Crystal	Space group	Method	Result
Mg3Si9B36C	R3m	DFT (r2SCAN)	shear modulus of elasticity 128 GPa; elastic modulus (E) 306 GPa; Poisson's ratio 0.20; ρ 2.51 g/cc; hydrostatic bulk modulus 168 GPa; universal anisotropy index A^U 0.27
orthorhombic Ca7 Ge1 N2 Sn2	No. 65	DFT (r2SCAN)	shear modulus of elasticity 43.2 GPa; elastic modulus (E) 102 GPa; Poisson's ratio 0.18; ρ 3.66 g/cc; hydrostatic bulk modulus 52.5 GPa; universal anisotropy index A^U 0.06
cubic Cu3 Gd1 Mn4 O12	No. 204	r2SCAN+U	average Gd Bader charge 2.17 e; average Cu Bader charge 1.22 e; average Mn Bader charge 1.97 e; average O Bader charge -1.14 e
Ni2BiS	Pmma	r2SCAN+rVV10	average Ni Bader charge 0.11 e; average Bi Bader charge 0.51 e; average S Bader charge -0.72 e
orthorhombic Br4 K1 Li1 Na2	No. 63	r2SCAN+rVV10	average K Bader charge 0.85 e; average Na Bader charge 0.87 e; average Li Bader charge 0.89 e; average Br Bader charge -0.87 e
La5RhGe2	Pbam	DFT (r2SCAN)	electric field gradient Vzz at Rh 12.9 ×10²¹ V/m²; ηQ(Rh) 0.76; electric field gradient Vzz at Ge -3.69 ×10²¹ V/m²; ηQ(Ge) 0.81; absolute value of the nuclear quadrupole coupling constant of germanium 17.5 MHz; frequency of the uppermost Ge NQR line 2.75 MHz
cubic Ag1 Al1 Y2	No. 225	DFT (r2SCAN)	closest Y–Ag contact distance 3.15 Å; closest Y–Al contact distance 3.15 Å
orthorhombic ordered Ba2.5Sr0.5As2	No. 71	r2SCAN+rVV10	C11 52.5 GPa; C12 18.9 GPa; C13 18.7 GPa; C22 53.4 GPa; C23 17.4 GPa; C33 44.6 GPa